Simulation summary

Task: estimate the r²SCAN molecular dynamics result for the recoil ejection of Cl from the surface of pristine Ge(100) in the p(2×2) buckled-dimer reconstruction after an uptake of 0.8 HCl nm⁻² (outward normal impulse on an outermost chlorine atom bound to 1 surface germanium atom, recoil energy 4.011 eV, one trajectory in a 1.28 nm² simulation cell at 0 K).
Answer: PE gain (t = 13.13 fs) 0.89 eV, PE gain (t = 24.12 fs) 1.67 eV, PE gain (t = 41.72 fs) 2.45 eV, PE gain (t = 61.52 fs) 2.91 eV and PE gain (t = 83.52 fs) 3.15 eV